crystal	system	functional	remark	result
otherwise bare Si(001)-2×1 surface with a full top layer of Sb atoms	reaction Ge (adatom) + Sb (top layer) → Ge (top layer) + Sb (adatom) (an adatom's exchange into the top layer), periodic surface cell, 2.36 nm²	rev-vdW-DF2//r²SCAN+rVV10	not checked against measurements	reaction energy 0.30 eV
CHCHO* → HCO* + CH* on Rh(211)	-	RPBE//rev-vdW-DF2	not checked against measurements	reaction energy (each species adsorbed separately) 0.02 eV
OH-covered a-HfO2 with 6.7 OH nm⁻²	reaction O-H* + O-Hf(NEtMe)3* → (O)2Hf(NEtMe)2* + HNEtMe (later ligand exchange; following O-H* + Hf(NEtMe)4 → O-Hf(NEtMe)3* + HNEtMe; the grafted Hf is bonded to two O and one OH of the surface), periodic surface cell, 1.19 nm²	RPBE//r²SCAN+rVV10	not checked against measurements; one patch of a glass that a learned potential made; other bonds change too	reaction energy (to the separated products) -0.46 eV; desorption energy of the gaseous product 0.00 eV
clean copper (111) surface	reaction [C2H3O2]* + HfCl4 → Cl* + [C2H3O2]HfCl3* at a full inhibitor layer of acetic acid (bound by AcOH → C2H3O2* + ½ H2; 6.7 per nm²), less one molecule per cell,, simulation cell cross-section 1.48 nm²	rev-vdW-DF2//r²SCAN+rVV10	not checked against measurements	reaction energy (from the separated reactants to the adsorbed products) -1.52 eV
clean ruthenium (0001) surface	reaction Ru(tmm)(CO)3 → Ru(tmm)(CO)3* (between the inhibitors; Ru(tmm)(CO)3 = tricarbonyl(trimethylenemethane)ruthenium) at a full inhibitor layer of pivalic acid (bound by tBuCOOH → C5H9O2* + ½ H2; 3.8 per nm²), less one molecule per cell,, simulation cell cross-section 1.57 nm²	optB88-vdW//r²SCAN+rVV10	not checked against measurements; the inhibitors move aside, over an unknown barrier	reaction energy (from the separated reactants to the adsorbed products) -1.76 eV
amorphous SiN:H containing 20 at.% hydrogen (modeled as Si44N62H26)	reaction Si-H + H2O → Si-OH + H2 of one molecule with one Si-H bond, r(Si–H) = 1.48 Å, one bond selected for low E_product, attacked Si CN = 1 (H) + 3 (N), leaving H CN = 1 (Si)	rev-vdW-DF2 on r²SCAN+rVV10 geometries	the same calculation in r2SCAN+rVV10 missed its lab check on reaction energies; the glass is a bond-switching model	reaction energy (from the free gas and the empty glass, with the by-product removed to the gas, negative if favourable) -1.35 eV
bare TiN(100) surface	reaction [CH3O]* + Ru(EtCp)2 → EtCp* + [CH3O]Ru(EtCp) (Ru(EtCp)2 = bis(ethylcyclopentadienyl)ruthenium) at a full inhibitor layer of trimethoxy(propyl)silane (bound by Si(nPr)(OMe)3 → SiC5H13O2* + CH3O*; 1.7 per nm²), less one molecule per cell,, simulation cell cross-section 1.78 nm²	rev-vdW-DF2//r²SCAN+rVV10	not checked against measurements	reaction energy (from the separated reactants to the separated products) 2.35 eV
Mo(110) with 3.6 Cl per nm² on its terrace	etch step *MoOCl + *Cl → MoOCl2(g) (the Mo is an adatom, and takes Cl from the terrace), 1.12 nm² cell	r²SCAN+rVV10	not checked against measurements; the open-shell product is less sure	reaction energy (to the separated products) 5.84 eV; desorption energy of the gaseous product (from its lowest adsorbed form found) 5.43 eV